First-principles data

Ti3BeB5 [Amm2] (spin-orbit: if heavy) was studied in r²SCAN, where its r2SCAN square-wire resistivity ρ (w = 8 nm, T = 300 K, any SOC correction included) equals 21.2 μΩ-cm.